{"formula": "Cu2HgSnTe3Se", "sg": "Cm, #8", "xc": "r²SCAN+rVV10", "root mean square displacement (RMSD) of Se along the crystallographic a axis at 298 K [Å]": 0.115, "rms displacement u_rms of Se along [010] at T = 298 K [Å]": 0.118, "rms thermal displacement of Se atoms parallel to c at 298 K [Å]": 0.109}
{"formula": "AgZnAsS3", "sg": "Cc, #9", "xc": "DFT-r2SCAN", "root mean square displacement (RMSD) of As along the crystallographic a axis at 298 K [Å]": 0.110, "rms displacement u_rms of As along [010] at T = 298 K [Å]": 0.099, "rms thermal displacement of As atoms parallel to c at 298 K [Å]": 0.098, "root mean square displacement (RMSD) of S along the crystallographic a axis at 298 K [Å]": 0.103, "rms displacement u_rms of S along [010] at T = 298 K [Å]": 0.104, "rms thermal displacement of S atoms parallel to c at 298 K [Å]": 0.112}
{"formula": "ferroelectric lithium metatantalate", "sg": "R3c, #161", "xc": "DFT-r2SCAN", "rms thermal displacement of Li atoms parallel to c at 298 K [Å]": 0.136, "root-mean-square displacement of lithium perpendicular to the c axis at 298 K [Å]": 0.111, "rms thermal displacement of Ta atoms parallel to c at 298 K [Å]": 0.055, "root-mean-square displacement of tantalum perpendicular to the c axis at 298 K [Å]": 0.058, "rms thermal displacement of O atoms parallel to c at 298 K [Å]": 0.078, "root-mean-square displacement of oxygen perpendicular to the c axis at 298 K [Å]": 0.075}
{"formula": "AgCu4F7", "sg": "Imm2, #44", "xc": "DFT-r2SCAN", "root mean square displacement (RMSD) of Ag along the crystallographic a axis at 298 K [Å]": 0.129, "rms displacement u_rms of Ag along [010] at T = 298 K [Å]": 0.228, "rms thermal displacement of Ag atoms parallel to c at 298 K [Å]": 0.146, "root mean square displacement (RMSD) of Cu along the crystallographic a axis at 298 K [Å]": 0.115, "rms displacement u_rms of Cu along [010] at T = 298 K [Å]": 0.107, "rms thermal displacement of Cu atoms parallel to c at 298 K [Å]": 0.123}
{"formula": "InAlS3", "sg": "Cmc21, #36", "xc": "r²SCAN+rVV10", "root mean square displacement (RMSD) of S along the crystallographic a axis at 298 K [Å]": 0.093, "rms displacement u_rms of S along [010] at T = 298 K [Å]": 0.107, "rms thermal displacement of S atoms parallel to c at 298 K [Å]": 0.094}
{"formula": "BaAg2SnS4", "sg": "I222, #23", "xc": "DFT-r2SCAN", "root mean square displacement (RMSD) of Ag along the crystallographic a axis at 298 K [Å]": 0.140, "rms displacement u_rms of Ag along [010] at T = 298 K [Å]": 0.179, "rms thermal displacement of Ag atoms parallel to c at 298 K [Å]": 0.178, "root mean square displacement (RMSD) of Ba along the crystallographic a axis at 298 K [Å]": 0.132, "rms displacement u_rms of Ba along [010] at T = 298 K [Å]": 0.124, "rms thermal displacement of Ba atoms parallel to c at 298 K [Å]": 0.110}
{"formula": "HgGa4As4S", "sg": "R3m", "xc": "DFT-r2SCAN", "rms thermal displacement of S atoms parallel to c at 298 K [Å]": 0.095, "root-mean-square displacement of sulfur perpendicular to the c axis at 298 K [Å]": 0.120}
{"formula": "MgGaAlTe2Se2", "sg": "C2, #5", "xc": "r²SCAN+rVV10", "root mean square displacement (RMSD) of Se along the crystallographic a axis at 298 K [Å]": 0.106, "rms displacement u_rms of Se along [010] at T = 298 K [Å]": 0.113, "rms thermal displacement of Se atoms parallel to c at 298 K [Å]": 0.113}
{"formula": "SrHfGe2O7", "sg": "C2", "xc": "DFT-r2SCAN", "root mean square displacement (RMSD) of Ge along the crystallographic a axis at 298 K [Å]": 0.065, "rms displacement u_rms of Ge along [010] at T = 298 K [Å]": 0.069, "rms thermal displacement of Ge atoms parallel to c at 298 K [Å]": 0.064, "root mean square displacement (RMSD) of O along the crystallographic a axis at 298 K [Å]": 0.093, "rms displacement u_rms of O along [010] at T = 298 K [Å]": 0.089, "rms thermal displacement of O atoms parallel to c at 298 K [Å]": 0.097}
{"formula": "SrAg2GeSe2S2", "sg": "C2, #5", "xc": "DFT-r2SCAN", "root mean square displacement (RMSD) of S along the crystallographic a axis at 298 K [Å]": 0.108, "rms displacement u_rms of S along [010] at T = 298 K [Å]": 0.113, "rms thermal displacement of S atoms parallel to c at 298 K [Å]": 0.124}
{"formula": "LaV3O9", "sg": "C2221, #20", "xc": "DFT-r2SCAN", "root mean square displacement (RMSD) of O along the crystallographic a axis at 298 K [Å]": 0.155, "rms displacement u_rms of O along [010] at T = 298 K [Å]": 0.156, "rms thermal displacement of O atoms parallel to c at 298 K [Å]": 0.171}
{"formula": "Ba2LaInS5", "sg": "Cmc21", "xc": "r²SCAN+rVV10", "root mean square displacement (RMSD) of In along the crystallographic a axis at 298 K [Å]": 0.094, "rms displacement u_rms of In along [010] at T = 298 K [Å]": 0.163, "rms thermal displacement of In atoms parallel to c at 298 K [Å]": 0.112, "root mean square displacement (RMSD) of S along the crystallographic a axis at 298 K [Å]": 0.098, "rms displacement u_rms of S along [010] at T = 298 K [Å]": 0.114, "rms thermal displacement of S atoms parallel to c at 298 K [Å]": 0.107}